DFT results

Compound & Space group & Theory & Volume [Å³/atom] \\
\hline
Li5AuO4 & C2/m & r2SCAN & 10.1 \\